Calculated properties

With HSE, we obtain for V₂N (P4₂/mnm, tetragonal) a lowest optical phonon at the zone centre (negative if imaginary) of -134.6 cm⁻¹.

Calculations on HfNb₂Cu (P4/mmm, tetragonal) with GGA-PBEsol yield a lowest optical phonon at the zone centre (negative if imaginary) of 79.25 cm⁻¹.

Calculations on CdZnSeTe (R3m, rhombohedral) with GGA-PBEsol yield a lowest optical phonon at the zone centre (negative if imaginary) of 35.36 cm⁻¹.

Calculations on C₁₀H₁₀Br₄ (P2₁/c, monoclinic) (at a pressure of 2 GPa) with r2SCAN+D3(BJ) yield a lowest optical phonon at the zone centre (negative if imaginary) of 35.00 cm⁻¹.

Calculations on LiCe₂RuO₆ (C2/m, monoclinic) with SevenNet-l3i5 (machine-learned potential) yield a lowest optical phonon at the zone centre (negative if imaginary) of 41.08 cm⁻¹.

With SevenNet-l3i5 (machine-learned potential), we obtain for Co₂Ni₂IrAl₅ (P2/m, monoclinic) a lowest optical phonon at the zone centre (negative if imaginary) of 101.2 cm⁻¹.

With GGA-PBEsol, we obtain for Al₂SeS (P2/m, monoclinic) a lowest optical phonon at the zone centre (negative if imaginary) of 57.73 cm⁻¹.

Calculations on Co₂Cu₅Al (R3̄m, rhombohedral) with EAM (force field) yield a lowest optical phonon at the zone centre (negative if imaginary) of 31.20 cm⁻¹.